DFT results

Calculations on the etch step *RhBr + *Br → RhBr2(g) (the Rh is an adatom, and takes Br from the terrace) on Rh(111) with 1.0×10¹⁴ Br/cm² on its terrace (in-plane supercell area: 0.99 nm2) with transition-state theory on rev-vdW-DF2//r2SCAN+rVV10 (remark: not checked against measurements; its electronic state is in doubt; r2SCAN+rVV10's magnetism here may be an artefact; the products lie above the transition state; the saddle may be that of another motion) yield a log10 of the rate constant of crossing the barrier in s⁻¹ (25 °C) of 9.8, a log10 of the rate constant of crossing the barrier in s⁻¹ (250 °C) of 10.9 and a log10 of the rate constant of crossing the barrier in s⁻¹ (600 °C) of 11.5.

Calculations on Mn(Al) in tetragonal TiAlN2 in I4_1/amd, tetragonal (chemically ordered alloy) with RPBE on r2SCAN geometries yield a magnetic moment of Mn of 3.39 μB.

Calculations on oxygen vacancy in amorphous In–Ga–O (In:Ga = 1:5) (number of atoms: 180, sample index: 2, Fermi level: CBM, reference: ½O2) with HSE06 (relaxed in HSE06) (remark: a learned potential made the glass; not checked against measurements) yield a formation energy at the most stable site (charge +2) of 3.06 eV and a formation energy at the most stable site (charge 0) of 2.81 eV.

With hybrid DFT (HSE06), we obtain for Pd on Si's site in zinc-blende SiGe in F-43m (an ordered alloy, net spin 1 μB at charge -1 and 0 μB at charge -2) (remark: the spin is unsure) a transition level above valence band (-1/-2) of 1.05 eV and a transition level below conduction band (-1/-2) of 0.04 eV.